Calculated properties

We ran r²SCAN on a C-on-N substitution (C_N) (site 3 of 4) in ordered Ga0.75Al0.25N (P3m1) (1 of 16 replaced) (remark: doubtful: it includes the strain energy of another functional's geometry) and found that its ΔE_sub is 3.67 eV.